Crystal, Space group, Method, Remark, Magnetization M [Bohr magnetons per atom]
Na2V(PO4)2, P-3, r²SCAN+U, the magnetic order is undecided, 0.1
SrCa3Se4, R-3m, r²SCAN+rVV10, -, 0.0
CoAlO3, P21/c, r2SCAN meta-GGA, -, 0.0
TaNbIr5Zn2, C2/m, r2SCAN meta-GGA, -, 0.0
Zn4Re2Te3O20, P-3, r²SCAN+rVV10, -, 0.0
WPt, P2/m, DFT (PBEsol), -, 0.0
LiHgZn3InS6, C2, r2SCAN meta-GGA, -, 0.0
Y3Nb2Si3, P63/mcm, r2SCAN meta-GGA, the magnetic order is undecided, 0.0
MnRuIrSn, F-43m, r2SCAN meta-GGA, -, 0.0
CsBaTa2O6F, P4/mmm, r2SCAN meta-GGA, -, 0.0
Rb6Ta5V5O28, Pm, r2SCAN meta-GGA, -, 0.0
B2 NiGa, Pm-3m, r2SCAN meta-GGA, -, 0.0
YAgCdF6, P-6, r2SCAN meta-GGA, -, 0.0
Ca4Hf3O10, Pbca, HSE06 hybrid DFT, -, 0.0
TiSi2(BH4)4F8, F-43m, r²SCAN+rVV10, -, 0.0
Ba2Zn2As2O, P-4m2, r²SCAN+rVV10, -, 0.0